First-principles data

## IrRh4 (I4/m)
r²SCAN results
shortest Rh–Rh distance: 2.68 Å
dNN(Rh–Ir): 2.69 Å

## Sr2CaCu2O4Cl2 (I4/mmm)
r2SCAN+U results
dNN(Cu–O): 1.96 Å
dNN(Ca–O): 2.50 Å
dNN(Sr–O): 2.59 Å
dNN(Cu–Cl): 2.96 Å

## InLa5 (P-62m)
r²SCAN results
shortest La–La distance: 3.32 Å
dNN(La–In): 3.51 Å

## Cu2AuAl (I4/mmm)
r²SCAN results
dNN(Au–Al): 2.63 Å
shortest Cu–Cu distance: 2.63 Å

## UAlNa2S5 (Cmc21)
r²SCAN results
dNN(Al–S): 2.14 Å
dNN(U–S): 2.45 Å
dNN(Na–S): 2.82 Å

## CdRhGd4 (F-43m)
r²SCAN results
dNN(Gd–Rh): 2.83 Å
shortest Cd–Cd distance: 3.09 Å
dNN(Gd–Cd): 3.31 Å

## CaYCr2O8 (F222)
r2SCAN+U results
dNN(Cr–O): 1.64 Å
dNN(Y–O): 2.30 Å
dNN(Ca–O): 2.36 Å

## ZnPd9V2 (P4/mmm)
r²SCAN results
dNN(V–Pd): 2.67 Å
shortest Pd–Pd distance: 2.73 Å
dNN(Pd–Zn): 2.73 Å

## BiSc2TeO8 (Cmmm)
r²SCAN results
dNN(Te–O): 1.93 Å
dNN(Sc–O): 2.09 Å
dNN(Bi–O): 2.14 Å

## Bi2InLa (P4/mmm)
r2SCAN+rVV10 results
dNN(In–Bi): 3.42 Å
dNN(La–Bi): 3.42 Å

## NiZrSc3 (C2/m)
r²SCAN results
dNN(Sc–Ni): 2.63 Å
shortest Zr–Zr distance: 3.04 Å

## MgCa2Sb2 (Cmc21)
r2SCAN+rVV10 results
dNN(Mg–Sb): 2.78 Å
dNN(Ca–Sb): 3.14 Å

## Ca4PSe2Br (P2/m)
r2SCAN+rVV10 results
dNN(Ca–P): 2.84 Å
dNN(Ca–Se): 2.87 Å
dNN(Ca–Br): 3.00 Å

## ZnPd3Sb (P21/m)
r²SCAN results
dNN(Pd–Zn): 2.58 Å
dNN(Pd–Sb): 2.71 Å

## K3LaF7 (Cm)
r²SCAN results
dNN(La–F): 2.31 Å
dNN(K–F): 2.62 Å

## Sn6Rh4Mg (I-42m)
r²SCAN results
dNN(Rh–Sn): 2.58 Å
dNN(Mg–Rh): 3.13 Å

## NaK2OI (P4/mmm)
r2SCAN+rVV10 results
dNN(Na–O): 2.28 Å
dNN(K–O): 2.68 Å
dNN(K–I): 3.52 Å

## GaPt6Si (I-42m)
r²SCAN results
dNN(Pt–Si): 2.40 Å
dNN(Pt–Ga): 2.53 Å

## Ag3Pd2Mg3 (P-62m)
r²SCAN results
dNN(Mg–Pd): 2.67 Å
shortest Ag–Ag distance: 2.88 Å

## MoAgTlO4 (P21/m)
r²SCAN results
dNN(Mo–O): 1.75 Å
dNN(Ag–O): 2.37 Å
dNN(Tl–O): 2.48 Å

## Tl2RuOF5 (I4mm)
r²SCAN results
dNN(Ru–O): 1.77 Å
dNN(Ru–F): 1.91 Å
dNN(Tl–F): 2.95 Å

## TaCrB4 (Immm)
r²SCAN results
shortest B–B distance: 1.75 Å
dNN(Cr–B): 2.38 Å
dNN(Ta–B): 2.38 Å

## MnCu2Se4 (Imma)
r²SCAN results
dNN(Cu–Se): 2.36 Å
dNN(Mn–Se): 2.47 Å

## CaLiSb (Pnma)
r²SCAN results
dNN(Li–Sb): 2.79 Å
dNN(Ca–Sb): 3.20 Å